Computed values

Task: estimate the r2SCAN meta-GGA result for SrGa2Al (Pnma).
Answer: per-atom electron population of the occupied Ga(4s) states 1.1, mean energy of the filled gallium 4s states measured from the Fermi level -6.38 eV, per-atom electron population of the occupied Ga(4p) states 2.5, mean energy of the filled gallium 4p states measured from the Fermi level -2.51 eV, per-atom electron population of the occupied Al(3p) states 2.1 and mean energy of the filled aluminum 3p states measured from the Fermi level -3.18 eV

Q: What does r2SCAN meta-GGA give for Sn₂Pd₆Te (P-62m)?
A: The average atomic basin volume of palladium from Bader analysis is 17.3 Å3, the average atomic basin volume of tin from Bader analysis is 16.7 Å3 and the average atomic basin volume of tellurium from Bader analysis is 18.9 Å3.